{"formula": "CuSc2(P2O7)2", "sg": "P21/c", "xc": "r2SCAN+U", "O 2p PDOS per atom integrated over occupied states": 5.0, "oxygen 2p band centre (filled states only, valence band top at zero) [eV]": -2.93}
{"formula": "Mg3Rh2Sn2", "sg": "R-3m", "xc": "DFT-r2SCAN", "Rh 4d PDOS per atom integrated over occupied states": 8.7, "band center ε_4d − EF of occupied Rh states [eV]": -2.41, "Sn 5s PDOS per atom integrated over occupied states": 1.5, "band center ε_5s − EF of occupied Sn states [eV]": -8.03, "Sn 5p PDOS per atom integrated over occupied states": 3.3, "band center ε_5p − EF of occupied Sn states [eV]": -3.27}
{"formula": "Y3Mg3RhCuGa", "sg": "P-6", "xc": "DFT-r2SCAN", "Y 4d PDOS per atom integrated over occupied states": 2.2, "band center ε_4d − EF of occupied Y states [eV]": -1.82, "Rh 4d PDOS per atom integrated over occupied states": 8.5, "band center ε_4d − EF of occupied Rh states [eV]": -2.40, "Cu 3d PDOS per atom integrated over occupied states": 9.8, "band center ε_3d − EF of occupied Cu states [eV]": -3.17}
{"formula": "MgZrRh", "sg": "P4/nmm", "xc": "DFT-r2SCAN", "Zr 4d PDOS per atom integrated over occupied states": 3.1, "band center ε_4d − EF of occupied Zr states [eV]": -1.90, "Rh 4d PDOS per atom integrated over occupied states": 8.6, "band center ε_4d − EF of occupied Rh states [eV]": -2.69}